DFT results

oxygen vacancy near the interface between Al2O3 and As-terminated In0.5Ga0.5As(001), 4.6 Å into the amorphous Al2O3 from interface 2, the lower As-terminated (001) face of In0.5Ga0.5As against Al2O3, at a site bonded to 3 Al by DFT-HSE06 (remark: one site in one model; shallow levels aren't counted) → stable charge state q for E_F anywhere in the In0.5Ga0.5As band gap 0.00 e